{"formula": "the second intermediate in the aqueous cleavage of the In-P bond of InCl2(H2O)-PH2 (a cluster model of InP) by HCl", "case": "3 further explicit waters, etchant at 1 mol/L, its parts already together, a path on which the metal first binds the new group; at this point: with the bond whole and a new group other than water on the metal", "xc": "B3LYP-D4/C-PCM", "In–P distance to the leaving group [Å]": 2.730}
{"formula": "second intermediate in the aqueous cleavage of the In-P bond of In(OH)2(H2O)-PH2 (a cluster model of InP) by acetic acid", "case": "3 further explicit waters, etchant at 1 mol/L, a path on which the metal first binds the new group; at this point: with the bond whole and a new group other than water on the metal", "xc": "B3LYP-D4/C-PCM", "In–P distance to the leaving group [Å]": 2.726}
{"formula": "the third transition state in the aqueous cleavage of the In-P bond of In(OH)2(H2O)-PH2 (a cluster model of InP) by HF", "case": "no further explicit waters, etchant at 1 mol/L, a path on which the metal first binds the new group; at this point: In-P breaks", "xc": "B3LYP-D4/C-PCM", "In–P distance to the leaving group [Å]": 3.660, "imaginary-mode frequency νi (magnitude) [cm-1]": 100}
{"formula": "second intermediate in the aqueous oxidation of the In-P bond of InCl2(H2O)-PH2 (a cluster model of InP) by H2O2", "case": "3 further explicit waters, etchant at 1 mol/L, multistep oxidation; at this point: with the bond whole and a new group other than water on the metal", "xc": "B3LYP-D4/C-PCM", "In–P distance to the leaving group [Å]": 2.714}